## TiVWCr [F-43m]
r2SCAN results
free-carrier plasma energy without interband screening: 4.37 eV
lowest-energy plasmon: 10.53 eV
absorptance averaged over the solar spectrum in the opaque limit: 39 %
visible transmittance T_vis at a film thickness of 10 nm: 17 %
mean ε2 over 800–2500 nm (interband only, no Drude term): 51

## LaCu₂InSn [P4/nmm, No. 129]
r2SCAN results
density: 7.76 g cm⁻³

## Mg₃ZrPt₄ [Pmma, No. 51]
r2SCAN results
density of states at the Fermi level: 0.26 per eV per atom

## BaMgSn₃ [I4mm, No. 107]
r2SCAN results
barium electric field gradient (Vzz): -1.58 ×10²¹ V/m²
barium electric field gradient (EFG) asymmetry parameter: 0.00
magnitude of the Ba quadrupole coupling constant: 9.02 MHz
Ba NQR frequency ν_NQR (highest line): 4.51 MHz
magnesium electric field gradient (Vzz): -0.29 ×10²¹ V/m²
magnesium electric field gradient (EFG) asymmetry parameter: 0.00